Simulation summary

tetragonal MgTaN$_2$ in P4/mmm by r2SCAN -> interband ε2 (3 eV) 3.1, interband ε2 (5 eV) 6.3
AuSn2P in R-3m by r2SCAN -> electrons per atom (filled shells, P 3p) 3.6, band centre from the Fermi level (filled shells, P 3p) -3.52 eV